First-principles data

harmonic transition-state theory on rev-vdW-DF2 predicts that the conversion of adsorbed N2H4 to adsorbed NH2NH plus adsorbed hydrogen on Ru(10-15) covered beforehand by 2.2 TMM per nm² (1.35 nm² cell, tmm: trimethylenemethane) (remark: this method missed its lab check on clean surfaces' barriers; the layer has a lower arrangement that the search missed; counts from the reactant's rearranged layer; the search may have missed a lower arrangement of the layer; any barrier to entering the layer is left out) has a log10 of the reaction probability per collision from the gas (300 °C, if the layer doesn't block it) of 0.0. harmonic transition-state theory on RPBE//rev-vdW-DF2 predicts that the reaction SiH4* → SiH3* + H* on Si-terminated CoSi2(111) precovered with 2.7 Me-amd per nm² (1.49 nm² cell, Me-amd: N,N'-dimethylacetamidinate) (remark: the layer has a lower arrangement that the search missed; counts from the reactant's rearranged layer) has a log10 of the reaction probability per collision from the gas (300 °C, if the layer doesn't block it) of -15.5. harmonic transition-state theory on RPBE//rev-vdW-DF2 gives the decomposition of Al(C2H5)3* to Al(C2H5)2* + C2H5* on amidinate-covered Al/Ni-terminated NiAl(110) at 1.2 iPr-amd/nm² (1.64 nm² cell, iPr-amd: N,N'-diisopropylacetamidinate) (remark: an earlier saddle may be higher; may be too fast, as any rise to the separated fragments isn't counted) a log10 of the reaction probability per collision from the gas (300 °C, if the layer doesn't block it) of -29.3. harmonic transition-state theory on r2SCAN+rVV10//rev-vdW-DF2 predicts that SiH2Cl2* → SiH2Cl* + Cl* on the Ni-terminated (100) surface of δ-Ni2Si (b < a < c setting) with 5.7 CO/nm² preadsorbed (in-plane cell area 1.05 nm²) (remark: the same calculation in rev-vdW-DF2 missed its lab check on clean surfaces' barriers; the barrier may be too high, as the path starts above the reactants' lowest state; the saddle has no imaginary mode on a rigid slab; the layer rearranges into a higher form than its reference, and a lower one may exist; the barrier may be too low, as DFT didn't follow the whole path) has a log10 of the reaction probability per collision from the gas (300 °C, if the layer doesn't block it) of -0.6. harmonic transition-state theory on r2SCAN+rVV10//rev-vdW-DF2 gives the SiCl2SiCl3–Cl bond-breaking step Si2Cl6* → SiCl2SiCl3* + Cl* on Si-terminated NbSi2(10-12) with 3.3 N(CH3)2 nm⁻² preadsorbed (in-plane cell area 1.53 nm²) (remark: the same calculation in rev-vdW-DF2 missed its lab check on clean surfaces' barriers; the layer rearranges into a higher form than its reference, and a lower one may exist; the search may have missed a lower arrangement of the layer; getting through the layer probably has a higher barrier; may be too fast, as any rise to the separated fragments isn't counted) a log10 of the reaction probability per collision from the gas (300 °C, if the layer doesn't block it) of -0.3. harmonic transition-state theory on rev-vdW-DF2 gives the reaction Ir(acac)(CO)2* → Ir(CH3C(O)CC(CH3)O)(CO)2* + H* on Ir(211) precovered with 5.5 H per nm² (1.82 nm² cell, acac: acetylacetonate) (remark: this method missed its lab check on clean surfaces' barriers; the barrier may be far too high, as the path may not begin at the reactant's lowest pose; may be too fast, as any rise to the separated fragments isn't counted) a log10 of the reaction probability per collision from the gas (300 °C, if the layer doesn't block it) of 0.0. harmonic transition-state theory on r2SCAN+rVV10//rev-vdW-DF2 predicts that the reaction Rh(cod)(Cp)* → Rh(Cp)* + cod* on Rh(211) precovered with 7.9 O per nm² (1.78 nm² cell, cod: 1,5-cyclooctadiene) (remark: the same calculation in rev-vdW-DF2 missed its lab check on clean surfaces' barriers; DFT didn't follow the whole path; the slab's lower magnetic state isn't used; may be too fast, as any rise to the separated fragments isn't counted) has a log10 of the reaction probability per collision from the gas (300 °C, if the layer doesn't block it) of -2.2. harmonic transition-state theory on rev-vdW-DF2 gives the reaction MoHCp(CO)3* → MoCp(CO)3* + H* on Mo(110) precovered with 11.4 O per nm² (in-plane cell area 1.75 nm²) (remark: this method missed its lab check on clean surfaces' barriers; the layer has a lower arrangement that the search missed; may be too fast, as any rise to the separated fragments isn't counted) a log10 of the reaction probability per collision from the gas (300 °C, if the layer doesn't block it) of 0.0.